Simulation summary

gas-phase dissociative ionization e⁻ + Cu(OtBu) → Cu⁺ + OtBu + 2 e⁻ by ωB97M-V//ωB97X-D3(BJ) (remark: not checked against measurements) -> minimum energy thermochemically required for the reaction at 0 K 10.34 eV
gas-phase dissociative ionization e⁻ + Fe(CO)3(NCMe) → Fe(CO)3⁺ + MeCN + 2 e⁻, NCMe: acetonitrile by ωB97M-V//ωB97X-D3(BJ) (remark: not checked against measurements; far from the other functionals) -> minimum energy thermochemically required for the reaction at 0 K 7.79 eV
dissociative electron attachment to gas-phase SiCl2I yielding SiCl2⁻ + I by r²SCAN-D4//ωB97X-D3(BJ) (remark: not checked against measurements) -> minimum energy thermochemically required for the reaction at 0 K 0.36 eV
gas-phase dissociative ionization e⁻ + HfF4(PMe3) → HfF3(PMe3)⁺ + F + 2 e⁻ by ωB97M-V//ωB97X-D3(BJ) (remark: not checked against measurements) -> minimum energy thermochemically required for the reaction at 0 K 12.26 eV
the gas-phase dissociative ionization e⁻ + Si(SiMe3)F3 → Si(SiMe3)F2 + F⁺ + 2 e⁻ by PBE0-D3(BJ)//ωB97X-D3(BJ) (remark: not checked against measurements) -> minimum energy thermochemically required for the reaction at 0 K 24.01 eV
electron ionization of gaseous TiCl3(NH2) with neutral loss of TiCl3 to leave NH2⁺ and 2 free electrons by ωB97M-V//ωB97X-D3(BJ) (remark: not checked against measurements; unsure, as CCSD(T) disagrees) -> minimum energy thermochemically required for the reaction at 0 K 14.31 eV
gas-phase DEA reaction RhF5 + e⁻ → RhF4 + F⁻ by ωB97M-V//ωB97X-D3(BJ) (remark: not checked against measurements) -> minimum energy thermochemically required for the reaction at 0 K -1.95 eV
gas-phase dissociative ionization e⁻ + HfH(NMe2)2 → HfH(NMe2)⁺ + NMe2 + 2 e⁻ by PBE0-D3(BJ)//ωB97X-D3(BJ) (remark: not checked against measurements) -> minimum energy thermochemically required for the reaction at 0 K 10.18 eV
the gas-phase dissociative electron attachment e⁻ + SnCl3(dmae) → SnCl3⁻ + dmae, dmae: 2-dimethylaminoethoxo by B2GP-PLYP-D3(BJ)//ωB97X-D3(BJ) (remark: not checked against measurements) -> minimum energy thermochemically required for the reaction at 0 K -0.24 eV
the gas-phase dissociative ionization e⁻ + AlMeCl2 → AlCl2 + CH3⁺ + 2 e⁻ by r²SCAN-D4//ωB97X-D3(BJ) (remark: not checked against measurements) -> minimum energy thermochemically required for the reaction at 0 K 13.44 eV
electron attachment to an isolated Bi(OH)3 molecule with dissociation into neutral Bi(OH)2 and the OH⁻ anion by CCSD(T)//ωB97X-D3(BJ) (remark: not checked against measurements) -> minimum energy thermochemically required for the reaction at 0 K 1.64 eV
the gas-phase dissociative electron attachment e⁻ + SnHCl3 → SnCl3 + H⁻ by ωB97M-V//ωB97X-D3(BJ) (remark: not checked against measurements) -> minimum energy thermochemically required for the reaction at 0 K 2.18 eV
the gas-phase ion-pair formation e⁻ + SiClI2 → SiClI⁺ + I⁻ + e⁻ by ωB97M-V//ωB97X-D3(BJ) (remark: not checked against measurements) -> minimum energy thermochemically required for the reaction at 0 K 7.49 eV
the gas-phase ion-pair formation e⁻ + BCl2(dmae) → BCl(dmae)⁺ + Cl⁻ + e⁻, dmae: 2-dimethylaminoethoxo by ωB97M-V//ωB97X-D3(BJ) (remark: not checked against measurements) -> minimum energy thermochemically required for the reaction at 0 K 5.84 eV
electron ionization of gaseous Ni(CO)2(N2) with neutral loss of Ni(CO)(N2) to leave CO⁺ and 2 free electrons by B2GP-PLYP-D3(BJ)//ωB97X-D3(BJ) (remark: not checked against measurements) -> minimum energy thermochemically required for the reaction at 0 K 15.73 eV
dissociative electron ionisation of an isolated AlCl2(NH3) molecule giving neutral AlCl(NH3), Cl⁺ and 2 outgoing electrons by ωB97M-V//ωB97X-D3(BJ) (remark: not checked against measurements) -> minimum energy thermochemically required for the reaction at 0 K 16.53 eV